Task: estimate the HSE06 ΔSCF on r²SCAN geometries result for an In atom (with a share of the trapped electrons; neighbours O at 2.11, 2.14, 2.26 and 2.46 Å; nearest metal In at 2.83 Å; 1.69 Å from the defect) at an O vacancy holding one H (charge -1; as H on metal; the missing O was bonded to 3 In and 1 Zn; nearest metals In at 1.7 Å, In at 2.3 Å, In at 2.5 Å, In at 2.5 Å and Zn at 3.5 Å) in amorphous In-Zn oxide (In:Zn = 1:1) (remark: not checked against measurements; a learned potential made the glass; it may ionize in a larger cell; metals trap two of the electrons, and in HSE06 such forms are almost never as stable as charge +1; without the cell's charged background, about 0.2 eV higher per unit of positive charge).
Answer: ΔBE(In 3d) relative to the In mean in the defect-free film -0.70 eV

Task: estimate the rev-vdW-DF2 result for Ta(NH)Br5* → Ta(HBr)NBr4* on the N-terminated ε-TaN(10-11) surface (remark: this method puts whole depositions too far uphill).
Answer: ΔE_rxn (species adsorbed separately) 1.09 eV

Task: estimate the rev-vdW-DF2 result for a single Ir adatom on α-cristobalite SiO2(101) with 4.9 NH2 per nm² (unreacted with the surface) (remark: the same calculation in r2SCAN+rVV10 missed its lab check; the surface is metastable, as it has a lower form).
Answer: adsorption energy relative to the isolated gas-phase atom (positive = exothermic) 3.22 eV

Q: What does r²SCAN+rVV10 give for a substrate-free ZrO2 film with a thickness of 2 cation layers, cut parallel to the (111) plane of the polar Pca21 crystal (polar axis c, with 1 × (OH⁻ added on the positive face and H⁺ added on the negative face) per 46 Å² cell) (remark: not checked against measurements)?
A: The average cation–OH bond length for 2-fold coordinated OH on the negative polar surface is 2.21 Å and the Bader charge averaged over OH species bonded to 2 cations at the surface with negative bound charge is -0.71 e.

Q: What does HSE06 give for the in-layer Se interstitial in free-standing 2H Janus WSSe monolayer (remark: the same atoms are lower as another defect; such values missed their lab check)?
A: The acceptor ionization energy (0/−) is 2.32 eV, the acceptor level (0/−) below Ec is -0.08 eV, the defect level ε(0/-1) with respect to the vacuum level is -3.50 eV, the double acceptor level (−/2−) above Ev is 2.57 eV, the double acceptor level (−/2−) below Ec is -0.33 eV and the defect level ε(-1/-2) with respect to the vacuum level is -3.24 eV.

Q: What does r²SCAN on r²SCAN+rVV10 geometries give for one CO molecule in amorphous porous organosilicate (SiCOH) with a 2:3 molar ratio of methyl groups to silicon (Si27C18O45H54 structural model) (at one cell's lowest site, centred 3.28 Å from the nearest atom of the undisturbed glass, closest contact C to H 3.03 Å) (remark: not checked against measurements; the glass is a bond-switching model)?
A: The insertion energy (from the gas phase, negative when bound) is -0.10 eV.

Task: estimate the r²SCAN-D4//ωB97X-D3(BJ) result for the gas-phase dissociative ionization e⁻ + HfF2(NMe2)2 → HfF2(NMe2) + NMe2⁺ + 2 e⁻ (remark: not checked against measurements; a ground state's spin is unsure; the ion is taken intact, though it has a lower isomer).
Answer: minimum energy thermochemically required for the reaction at 0 K 12.39 eV

Q: What does LAK on r²SCAN geometries give for an O atom (bonded to 1 In and 2 Ga at 1.86 to 2.12 Å) in amorphous InGaZnO4 of low density (5.24 g/cm³) (defect-free, quenched sample 8) (remark: such values missed their lab check; a learned potential made the glass)?
A: The C_Q(¹⁷O) is 4.85 MHz.

Task: estimate the r²SCAN result for boron at the barium position in tetragonal BaTiO3 [No. 99] (remark: the perfect host is probably unstable at 0 K).
Answer: r_min(B–O), charge state q = +1 1.39 Å and B dopant offset from the lattice site at q = +1 1.70 Å

Q: What does PBEsol give for perovskite (SrTiO3)_4 containing 1 substitutional Ba at Sr positions ((001) film at -3% biaxial strain, space group Cmm2) (remark: not checked against measurements; for one orientation of the dopants)?
A: The lowest non-acoustic phonon frequency at the gamma point (20-atom cell, LO-TO splitting omitted) is 74 cm^-1 and the frequency of the hardest optical Γ mode in the 20-atom cell with no LO-TO correction is 846 cm^-1.

Task: estimate the r²SCAN + defect scattering theory result for Mg on Mo's site in Mo [Im-3m].
Answer: residual resistivity increase per at.% of defects, dilute limit 4.15 μΩ cm per at.%

Task: estimate the r²SCAN on r²SCAN+rVV10 geometries result for one He atom in TiO2 glass (at one cell's bottleneck, centred 1.77 Å from the nearest atom of the undisturbed glass, closest contact He to O 2.03 Å) (remark: not checked against measurements; a learned potential made the glass; what the saddle joins is unconfirmed; the barrier is only a lower bound for its path).
Answer: permeation activation energy EP (maximum along the most favorable pathway through the glass, measured from the free gas) 1.33 eV and Ea for diffusion (highest transition state on the easiest route through the glass vs. the most stable site) 1.14 eV